PBE predicts that the rocksalt nickel hydride(001) surface (thickness t = 7.4 Å) has a film thickness (nucleus to nucleus) of 5.905 angstrom and a minimum interatomic distance of 1.785 angstrom.
SevenNet-l3i5 (machine-learned potential) predicts that a neutral Hg(Cd) center (site 2 of 2) in ordered Cd0.5Hg0.25Zn0.25S (P3m1, no. 156) (32-atom host supercell, chemical potentials taken from the elemental phases) has an energy of formation of 1.04 eV.
PBE gives D022 NbAl3 (I4/mmm) a density of states within about 0.4 eV of the Fermi energy of 0.152 states/eV per atom.
r²SCAN predicts that an Al(Cd) center in ordered Cd0.5Zn0.5S (P-4m2, no. 115) (substituted fraction x = 1/8) has a substitutional energy of 0.35 eV.
PBEsol predicts that CaMgZn4As4 (P2/m, no. 10) has a calculated highest occupied to lowest unoccupied eigenvalue gap of 0.066 eV.
SevenNet-0+D3(BJ) (machine-learned potential) gives a C(N) center (site 3 of 6) in ordered Ga0.5Al0.5N (P3m1, no. 156) (substituted fraction x = 1/24) a substitutional energy of 4.08 eV.
MACE-MPA-0 (machine-learned potential) gives the Fe2Mn(001) surface (I4/mmm, no. 139) (thickness t = 10.6 Å) a surface energy per unit area of 2.76 J m-2.
rev-vdW-DF2 predicts that a Br(S) center (next to 3 Ta) in TaMoS4 (P-6m2, no. 187) (substituted fraction x = 1/16) has a density of states within about 0.4 eV of the Fermi energy of 0.243 states/eV per atom.